DFT results

[HSE06 on r²SCAN geometries] amorphous In-Zn oxide (In:Zn = 1:3), Zn atom (bonded to 4 O; 2.87 Å from the defect) at an O vacancy with one H 3.9 Å away (charge -1; as H on metal; the missing O was bonded to 1 In and 3 Zn; the metals nearest to the vacant site are Zn at 1.5 Å, Zn at 1.7 Å, Zn at 1.8 Å, Zn at 2.6 Å and Zn at 2.9 Å) (remark: such values missed their lab check; a learned potential made the glass; metals trap two of the electrons, and in HSE06 such forms are almost never as stable as charge +1): quadrupole coupling C_Q of ⁶⁷Zn = -21.4 MHz
[LAK on r²SCAN geometries] amorphous indium-zinc oxide (5:1 In:Zn), Zn atom (bonded to 4 O; 2.25 Å from the defect) at interstitial H (charge -1; as H on metal; nearest metals In at 1.8 Å, In at 1.9 Å, Zn at 2.2 Å, Zn at 3.5 Å and In at 3.5 Å) (remark: such values missed their lab check; a learned potential made the glass; usually not the lowest form at this charge): quadrupole coupling C_Q of ⁶⁷Zn = 21.7 MHz